Compound  Case  Functional  Remark  per-cell gain in infrared absorption intensity, given as that of one equally tall line [km/mol]
otherwise H-terminated Si(001)-2×1  gain peak (mostly the Si-H stretch of SiH bonded to Ge and two Si) in the infrared difference spectrum (after less before, reacting groups only, field normal to the surface, 20 cm-1 line width) of the step Cl* + H* → HCl(g) (with one atom from each of two neighbouring top atoms that aren't dimerised (SiH-Cl and GeH-H); each site atom also has an outer H), cell covering 2.4 square nanometres  r2SCAN+rVV10  not checked against measurements; this method's intensities are noisy on Si and Ge, and weak ones by twofold or more; the product may have lower forms  14